First-principles data

At the TASK level, BeGeN$_{2}$ (P4$_{1}$2$_{1}$2, no. 92) shows a calculated excess of the least direct gap over the band gap in TASK of 0.06 eV. According to TASK, Zn$_{4}$BeSi$_{2}$O$_{8}$(O$_{2}$) (C222$_{1}$, no. 20) has a calculated excess of the least direct gap over the band gap in TASK of 0.00 eV.